With r2SCAN, we obtain for polar orthorhombic (Pca21) ZrO₂ with Nd on 12.5% of the cation sites and compensating vacancies on 3.12% of the O sites (no applied stress, one SQS realization with cell contents Zr₂₈Nd₄O₆₂) (remark: not checked against measurements; the polar phase is strongly distorted) a lattice constant a of 5.277 Å, a lattice constant b of 5.142 Å and a lattice constant c of 5.188 Å.
With r²SCAN with half a core hole, we obtain for an O atom (of a hydroxyl; neighbours Zn at 1.92 Å (which has 4 O), Zn at 2.01 Å (4 O), In at 2.45 Å (6 O); H at 0.988 Å; 0.99 Å from the defect) at interstitial H (charge +1; as a hydroxyl; nearest metals Zn at 2.3 Å, Zn at 2.5 Å, Ga at 2.5 Å, In at 2.9 Å and Ga at 3.0 Å) in non-crystalline In–Ga–Zn oxide with [In]:[Ga]:[Zn] = 1:1:2 (spectral broadening 1 eV, measured ZnO peak used as the energy calibration standard) (remark: such values missed their lab check; a learned potential made the glass) an onset of the O K-edge absorption (where the cross-section reaches 0.25 Mb) of 534.01 eV, a centroid of the O K-edge absorption (over 528 to 548 eV) of 540.18 eV, a peak energy of the O K-edge absorption (1st of 2 peaks) of 540.3 eV and a peak energy of the O K-edge absorption (2nd of 2 peaks) of 546.5 eV.
Calculations on the reaction [S]* + Hf(MeCp)2Me(OMe) → Me* + [S]Hf(MeCp)2(OMe)* (Hf(MeCp)2Me(OMe) = methoxo(methyl)bis(methylcyclopentadienyl)hafnium) at a full inhibitor layer of butanethiol (bound by BuSH → C4H9* + S* + ½ H2; 2.7 per nm²) on bare W(110) (1.48 nm² cell) with r²SCAN+rVV10 (remark: not checked against measurements; from a constrained structure, not a true saddle) yield a transition-state energy (relative to the separated reactants) of 0.77 eV and an activation barrier (from the adsorbed state) of 1.68 eV.
With r²SCAN with a full core hole, we obtain for an O atom (neighbours Zn at 1.90 Å (which has 3 O), Zn at 2.00 Å (4 O), Zn at 2.01 Å (4 O), In at 2.18 Å (6 O)) in InGaZnO₄ in the amorphous phase (sample 8, generated by quenching, no defect introduced, smeared by 1 eV, energy axis anchored to the peak position measured for ZnO) (remark: not checked against measurements; a learned potential made the glass) a peak cross-section of the O K-edge absorption (1st of 3 peaks) of 0.99 Mb, a peak cross-section of the O K-edge absorption (2nd of 3 peaks) of 1.04 Mb and a peak cross-section of the O K-edge absorption (3rd of 3 peaks) of 0.40 Mb.
With ωB97M-V without VV10//ωB97X-D3(BJ), we obtain for gaseous HfCl3(NEtMe) (name: trichloro(ethylmethylamido)hafnium) a dipole moment of 3.52 D.
With rev-vdW-DF2, we obtain for Rh(CH2CHCH2)(CH2CHCH) adsorbed on Al/Rh-terminated RhAl(110) (remark: this method missed its lab check) a formation energy (against Rh(s), CH4(g) and H2(g)) of 5.04 eV.
Calculations on a free-standing (110) film of 6 cation layers cut from tetragonal (P42/nmc) Hf0.5Zr0.5O2 (indexed on a 3.6 × 3.6 × 5.2 Å cell, Hf and Zr in alternate planes, with 1 × (O replaced by NH) on each face per 26 Å² cell) with one-shot HSE06 on r²SCAN+rVV10 orbitals and geometries (remark: not checked against measurements; it may have no barrier to the lower form; sensitive to the arrangement of H; only metastable) yield a change in ionisation energy from the bare film (from the bulk band edge, mean of both faces) of -1.14 eV.
With optB88-vdW//r²SCAN+rVV10, we obtain for bis(cyclopentadienyl)cobalt adsorbed on a full inhibitor layer of (dimethylamino)trimethylsilane (bound by SiMe3(NMe2) + H* → SiC3H9* + C2H7N; 0.7 per nm²) on model SiOCH: methylated a-SiO₂, 2.8 Si-CH₃ nm⁻², 1.4 OH nm⁻² (cell footprint 1.45 nm²) (remark: not checked against measurements; one patch of a glass that a learned potential made; the slab may have a lower form) a molecular adsorption energy (negative if bound) of -0.78 eV.
With r2SCAN, we obtain for an In atom (bonded to 6 O; 3.35 Å from the defect) at interstitial H (charge -1; as a hydroxyl; nearest metals Zn at 2.4 Å, Zn at 2.4 Å, Ga at 3.1 Å, In at 3.4 Å and Ga at 3.4 Å) in non-crystalline In–Ga–Zn oxide with [In]:[Ga]:[Zn] = 1:1:4 (remark: not checked against measurements; a learned potential made the glass; metals trap two of the electrons, and in HSE06 such forms are almost never as stable as charge +1; without the cell's charged background, about 0.2 eV higher per unit of positive charge; with the core hole its sign may differ) an initial-state In 1s binding-energy shift (relative to its element's mean in the defect-free film) of 0.06 eV and an initial-state In 1s binding-energy shift (relative to the same atom without the defect) of 0.03 eV.
With ωB97M-V/SMD//B3LYP-D4 with no outer waters and a literature proton hydration energy, we obtain for the aqueous equilibrium [AsO(OH)3] ⇌ [AsO2(OH)2]⁻ + H⁺ (remark: this method missed its lab check; the method's mean absolute error on like measurements is 4.1 log units) a pKa at 25 °C of 3.2 and a standard Gibbs energy of reaction at 25 °C of 18.1 kJ/mol.
With r²SCAN+rVV10 with HSE06 band edges + a hydrogenic model with r²SCAN's band mass, we obtain for Cu on Sb's site in rhombohedral Sb2Te3 (R-3m) (in the growth that favours it most, with chemical potentials relative to the elements of -0.14 eV for Cu and -0.33 eV for Sb) (remark: an unsure finite-size correction; not checked against measurements) a formation energy with Fermi level at valence band top (charge 0) of 0.32 eV and a formation energy with Fermi level at valence band top (charge -1) of 0.32 eV.
Calculations on the reaction cyclo[C(CHC)CCHCHCH]* → cyclo[CCCHCHCH]* + CHC* on Al-terminated RuAl(100) with rev-vdW-DF2 (remark: this method missed its lab check) yield an activation barrier from the adsorbed reactant of 1.32 eV.